Task: estimate the HSE06 result for interstitial C near the interface of SiO2 on 4H-SiC(1-100) (0.9 Å into the 4H-SiC from interface 1, bonded to 3 C at charge +2, bonded to 3 C + 1 Si at charge -2) (remark: one site in one model; includes a wider rearrangement of the stack; the defect moves or rebonds away from this site; this method missed its lab check).
Answer: vertical +1-to-0 level measured from the valence band maximum of 4H-SiC 2.07 eV, E_rel (q: +1 → 0, after the vertical transition) 0.49 eV, vertical 0-to-+1 level measured from the valence band maximum of 4H-SiC 0.64 eV, E_rel (q: 0 → +1, after the vertical transition) 0.95 eV and configuration coordinate displacement ΔQ for the +1/0 transition 2.2 amu^½ Å